First-principles data

HfNb2Ru3 (space group No. 123)
functional: hybrid DFT (HSE06)
computed band gap: 0.0 eV

BiSO3F (space group No. 11)
functional: GW (G0W0 from HSE06)
computed band gap: 5.6 eV

Ta2NbPt3Al6 (space group No. 65)
functional: DFT (PBEsol)
computed band gap: 0.0 eV

PbSiC (space group No. 164)
functional: hybrid DFT (HSE06)
computed band gap: 0.0 eV

InAl2BP4 (space group No. 38)
functional: DFT (PBEsol)
computed band gap: 0.4 eV

In3Ga3S3TeSe2 (space group P31m)
functional: WC
computed band gap: 0.4 eV

ReWSe3Te (space group P3m1)
functional: HSE06+D3(BJ)
computed band gap: 0.0 eV

InBPAs (space group Pmm2)
functional: hybrid DFT (HSE06)
remark: doubtful
computed band gap: 0.4 eV

CdHg3Zn2Se6 (space group No. 1)
functional: CAM-B3LYP
computed band gap: 3.1 eV

Ta3NbSe8 (space group No. 160)
functional: HSE06+D3(BJ)
computed band gap: 0.0 eV

MoN2 (molybdenum dinitride) (space group No. 194)
functional: GLLB-SC
computed band gap: 1.6 eV

CaMnF6 (space group No. 148)
functional: HISS
computed band gap: 6.9 eV

ZnSiPBi (space group No. 24)
functional: DFT (LDA)
computed band gap: 0.0 eV

LiTaOsGe (space group F-43m), on the lattice of LiTaOsSi
functional: DFT (r2SCAN)
computed band gap: 0.8 eV

LiGaSeS (space group I212121), -0.75% biaxial strain in the (001) plane
functional: hybrid DFT (HSE06)
computed band gap: 3.7 eV

Ti2VMo2 (space group R-3m)
functional: HISS
computed band gap: 0.0 eV

ScRhPdCd (space group No. 216), lattice fixed to that of ScRhNiCd
functional: DFT (LDA)
computed band gap: 0.0 eV

NaIn2GaCl4 (space group P2/m)
functional: hybrid DFT (HSE06)
computed band gap: 1.9 eV

Zr4SeS (space group No. 187)
functional: hybrid DFT (HSE06)
computed band gap: 0.0 eV

BiSb3O2Se4 (space group No. 8)
functional: hybrid DFT (HSE06)
computed band gap: 1.0 eV

cubic monocalcium silicate perovskite (space group No. 221)
functional: B1WC
computed band gap: 5.8 eV

TlInSeCl6 (space group I-4), on the lattice of TlInSeBr6
functional: evGW0@PBEsol
computed band gap: 4.5 eV

CoPt3O6 (space group No. 65), at 4 GPa
functional: MS1
remark: not the ground state
computed band gap: 0.2 eV

KNaTl2I4 (space group No. 10), ε_[100] = -3%, uniaxial
functional: revM11
computed band gap: 7.7 eV

Hf2MoSiC4 (space group No. 156)
functional: optB88-vdW
computed band gap: 0.0 eV

CN (space group No. 58), ε_biax = +2.4% in the (010) plane, all other strains zero
functional: RS-DDH
remark: doubtful: the cell may not be fully relaxed
computed band gap: 5.3 eV

delafossite LaCuO2 (space group R-3m), +3% uniaxial strain along [11-20]
functional: hybrid DFT (HSE06)
computed band gap: 3.7 eV

Na2AuH5 (space group No. 107)
functional: hybrid DFT (HSE06)
computed band gap: 1.7 eV

Si2Ge3C (space group No. 44)
functional: SCAN
computed band gap: 0.0 eV

Ti2NiB2 (space group P4/mbm), on the lattice of Ti2RuB2
functional: rMS-RPBEl
computed band gap: 0.0 eV

IrCuPt4 (space group No. 97)
functional: rSCAN
computed band gap: 0.0 eV

MgAg2SnSSe3 (space group No. 8)
functional: hybrid DFT (HSE06)
computed band gap: 1.2 eV